DFT results

Formula; Space group; Theory; Result
Ba2CaMg16; R3m; r2SCAN; "G-modulus 19.5 GPa; Young's modulus E 48.4 GPa; negative ratio of transverse to axial strain 0.24; crystallographic density Dx 2.24 g/cm^3; hydrostatic bulk modulus 30.9 GPa; universal anisotropy index A^U 0.12"
PdPtIn; P21/m; r2SCAN; DOS at the Fermi level (SOC included) 0.41 per eV per atom